Formula  Symmetry  Theory  Result
ZrAuZnGa  Pmmm  r²SCAN  DOS at E_F with SOC 0.43 per eV per atom
Ti3AuN  Cmcm  r²SCAN  DOS at E_F with SOC 0.70 per eV per atom
Ca2HfPt7P3  I-4m2  r²SCAN  DOS at E_F with SOC 0.34 per eV per atom; E_coh with spin-orbit coupling 5.43 eV per atom
CaLaAuGa  F-43m  r²SCAN  DOS at E_F with SOC 0.68 per eV per atom
CaAuZn2Al  Imm2  r²SCAN  DOS at E_F with SOC 0.45 per eV per atom
Ti6IrZn5  Cmmm  r²SCAN  DOS at E_F with SOC 0.55 per eV per atom; E_coh with spin-orbit coupling 3.83 eV per atom
Y2Cu2Sn3  Cmcm  r²SCAN  DOS at E_F with SOC 0.29 per eV per atom
RhAuAl2  P4/mmm  r²SCAN  DOS at E_F with SOC 0.35 per eV per atom
HfCuAu  P4/mmm  r²SCAN  DOS at E_F with SOC 0.31 per eV per atom
Hf2NiZn  P4/mmm  r²SCAN  DOS at E_F with SOC 0.72 per eV per atom; E_coh with spin-orbit coupling 4.81 eV per atom
Fe15Ir  Pm-3m  r²SCAN  DOS at E_F with SOC 0.71 per eV per atom; E_coh with spin-orbit coupling 4.76 eV per atom
BaPt3Ge2  C2/m  r²SCAN  DOS at E_F with SOC 0.41 per eV per atom